- Li3BiF6 [Fm-3m, cubic]: HSE06 theoretical least direct gap 5.73 eV, density 5.70 g/cm³, energy above competing phases 247 meV/atom
- Ca2Ti3O8 [P2/m]: r2SCAN density 3.46 g/cm³, energy above competing phases 165 meV/atom, cohesive energy 6.41 eV/atom
- Ca2NCl [R-3m, rhombohedral]: HSE06 theoretical band gap 3.50 eV
- SrSnF4 [P4/nmm, tetragonal]: HSE06 theoretical least direct gap 4.53 eV
- TiTaH7As4O18 [P1, triclinic], start: r²SCAN: G₀W₀@r²SCAN least direct gap by G0W0 from r2SCAN 6.36 eV, excess of the least direct gap over the band gap by G0W0 from r2SCAN 0.03 eV
- Mg3Pt3Ge2Sb [Imm2, orthorhombic]: r2SCAN density 8.90 g/cm³, energy above competing phases 34 meV/atom, cohesive energy 4.27 eV/atom, states at Fermi level 0.40 per eV per atom
- Y3AlC3 [Pmma, orthorhombic]: r²SCAN+rVV10 spin polarisation of the current, negative for the minority spin 0.0 %, root-mean-square Fermi velocity 5.18 10⁵ m/s, lowest plasma frequency of any direction 2.30 eV, resistivity times mean free path 24.7 10⁻¹⁶ Ω m², resistivity times mean free path, along the best axis 19.6 10⁻¹⁶ Ω m², resistivity times mean free path, along the worst axis 46.0 10⁻¹⁶ Ω m²
- K3TlF4 [R3m, rhombohedral]: r2SCAN density 4.19 g/cm³, energy above competing phases 16 meV/atom